DFT results

- cyclo[C(CHO)CHCHCHCH]_ad + O_ad → cyclo[C(CO)CHCHCHCH]_ad + OH_ad on the (111) surface of Pt: harmonic transition-state theory on RPBE//rev-vdW-DF2 log10 of the forward rate constant in s⁻¹ (200 °C, per site at unit coverages) 0.5, log10 of the forward rate constant in s⁻¹ (300 °C, per site at unit coverages) 2.7, log10 of the forward rate constant in s⁻¹ (400 °C, per site at unit coverages) 4.3, log10 of the backward rate constant in s⁻¹ (300 °C, per site at unit coverages) -4.6
- the reaction RuCp2* → Ru(Cp)* + (Cp)* on Ru(10-15) precovered with 11.8 H per nm², 1.69 nm² cell: harmonic transition-state theory on optB88-vdW//rev-vdW-DF2 (remark: the same calculation in rev-vdW-DF2 missed its lab check on clean surfaces' barriers; an adsorbate's ring lies on the surface, and has nearly left its metal; may be too fast, as any rise to the separated fragments isn't counted) log10 of the forward rate constant in s⁻¹ (200 °C) 12.4, log10 of the forward rate constant in s⁻¹ (300 °C) 12.6, log10 of the forward rate constant in s⁻¹ (400 °C) 12.7
- the reaction Ir(MeCp)(cod)* + O* → Ir(cyclo[CH2CH2CHCHCH2CHCHCH])(MeCp)* + OH* on Ir(100), cod: 1,5-cyclooctadiene: harmonic transition-state theory on optB88-vdW//rev-vdW-DF2 (remark: the same calculation in rev-vdW-DF2 missed its lab check on barriers) log10 of the forward rate constant in s⁻¹ (200 °C, per site at unit coverages) 3.1, log10 of the forward rate constant in s⁻¹ (300 °C, per site at unit coverages) 4.8, log10 of the forward rate constant in s⁻¹ (400 °C, per site at unit coverages) 6.0
- bond-breaking step MoO₂I₂* → MoO₂I* + iodine adatom on molybdenum (321) with a preadsorbed CH₃ density of 7.2 nm⁻², 1.11 nm² cell: harmonic transition-state theory on RPBE//rev-vdW-DF2 (remark: the layer rearranges into a higher form than its reference, and a lower one may exist; the search may have missed a lower arrangement of the layer; no saddle, and the path may rise further; may be too fast, as any rise to the separated fragments isn't counted) log10 of the forward rate constant in s⁻¹ (200 °C) 3.8, log10 of the forward rate constant in s⁻¹ (300 °C) 5.3, log10 of the forward rate constant in s⁻¹ (400 °C) 6.4, log10 of the reaction probability per collision from the gas (300 °C, if the layer doesn't block it) -6.6